DFT results

Ca6Au5Sn in #71 by r²SCAN → spectral extent of optical hyperbolicity 0.00 eV, average interband ε₂ between 800 and 2500 nm 31
Sc2Ir3Si5 in Ibam by r²SCAN → imaginary dielectric function ε2 (interband only) at 3 eV 15, imaginary dielectric function ε2 (interband only) at 5 eV 10
TlAg2RhF6 in #148 by r²SCAN → formation energy per atom -1.60 eV atom⁻¹
CsPbPS4 in #62 by r2SCAN+rVV10 → electron effective mass m* 0.81 m_0
Ni3Zn in Pmmn by r²SCAN → plasma frequency ωp 5.11 eV, rms Fermi velocity ⟨v_F²⟩^(1/2) 3.41 ×10⁵ m/s, product of electrical resistivity ρ and carrier mean free path λ 9.05 ×10⁻¹⁶ Ω m², ωp,min 4.66 eV, Drude plasma energy (maximum over directions) 5.51 eV, resistivity × MFP along the best axis 7.74 ×10⁻¹⁶ Ω m²
Y2MnZnC in P4/mmm by r²SCAN → real part of the dielectric function at 633 nm 4.7, ε2 at 633 nm 18
Fr2Pb3O6 in #12 by r²SCAN → nearest-neighbour Pb–O distance 2.24 angstrom, nearest-neighbour Fr–O distance 3.06 angstrom
YRh4O8 in #166 by r²SCAN → average Bader charge of Y 2.25 e, average Bader charge of Rh 1.39 e, average Bader charge of O -0.98 e